gas-phase dissociative electron attachment e⁻ + AlH(iBu) → Al(iBu) + H⁻
functional: CCSD(T)//ωB97X-D3(BJ)
remark: not checked against measurements
minimum energy thermochemically required for the reaction at 0 K: 1.28 eV

ion-pair production in the gas phase (e + CH2Cl2 → CH2Cl⁺ + Cl⁻ + e)
functional: r²SCAN-D4//ωB97X-D3(BJ)
remark: not checked against measurements
minimum energy thermochemically required for the reaction at 0 K: 8.55 eV

loss of H⁻ from GaHCl2 on gas-phase electron attachment to leave neutral GaCl2
functional: CCSD(T)//ωB97X-D3(BJ)
remark: not checked against measurements
minimum energy thermochemically required for the reaction at 0 K: 2.61 eV

gas-phase ion-pair formation e⁻ + Ga(hfac) → Ga⁺ + hfac⁻ + e⁻, hfac: hexafluoroacetylacetonato
functional: ωB97M-V//ωB97X-D3(BJ)
remark: not checked against measurements
minimum energy thermochemically required for the reaction at 0 K: 6.49 eV

ion-pair production in the gas phase (e + TaHF → TaF⁺ + H⁻ + e)
functional: PBE0-D3(BJ)//ωB97X-D3(BJ)
remark: not checked against measurements; a ground state's spin is unsure
minimum energy thermochemically required for the reaction at 0 K: 9.78 eV

reaction CF3CH2CHF2(g) + e⁻ → CHF2CHCF3⁺(g, rearranged) + H⁻(g) + e⁻, parent molecule: 1,1,1,3,3-pentafluoropropane
functional: r²SCAN-D4//ωB97X-D3(BJ)
remark: not checked against measurements
minimum energy thermochemically required for the reaction at 0 K: 12.66 eV

CClI2 + H⁺ + 2e⁻ channel in the electron ionization of gas-phase CHClI2
functional: r²SCAN-D4//ωB97X-D3(BJ)
minimum energy thermochemically required for the reaction at 0 K: 17.24 eV

gas-phase dissociative electron attachment e⁻ + ZnCp2 → ZnCp⁻ + Cp
functional: ωB97M-V//ωB97X-D3(BJ)
remark: not checked against measurements
minimum energy thermochemically required for the reaction at 0 K: 0.68 eV